Simulation summary

## bare (110) face of molybdenum, MoCl5 adsorbed on a full inhibitor layer of CF3COOH (bound by CF3COOH → C2OF3* + O* + ½ H2; 3.9 per nm²), 1.54 nm² supercell
rev-vdW-DF2//r²SCAN+rVV10 results
remark: not checked against measurements
non-dissociative adsorption energy (negative if bound): -0.56 eV

## amorphous WO3 with an OH density of 4.1 nm⁻², as a model of native W oxide, bis(dimethylamino)dimethylsilane adsorbed, 1.46 nm² supercell
r²SCAN+rVV10 results
remark: not checked against measurements; one patch of a glass that a learned potential made
non-dissociative adsorption energy (negative if bound): -1.28 eV

## amorphous Al2O3 with 7.2×10¹⁴ OH/cm², MoCl5 adsorbed on a full inhibitor layer of HCOOH (bound by HCOOH + OH* → CHO2* + H2O; 4.5 per nm²), less one molecule per cell,, 1.11 nm² supercell
rev-vdW-DF2//r²SCAN+rVV10 results
remark: not checked against measurements; one patch of a glass that a learned potential made; the slab has a lower form
non-dissociative adsorption energy (negative if bound): -1.30 eV

## amorphous SiO2 with 4.1 OH per nm², tricarbonyl(2,3-dimethylbutadiene)ruthenium adsorbed on a full inhibitor layer of (dimethylamino)trimethylsilane (bound by SiMe3(NMe2) + H* → SiC3H9* + C2H7N; 2.8 per nm²), less one molecule per cell,, 1.45 nm² cell
ωB97M-V//r²SCAN+rVV10 results
remark: not checked against measurements; one patch of a glass that a learned potential made; the slab has a lower form
non-dissociative adsorption energy (negative if bound): -0.72 eV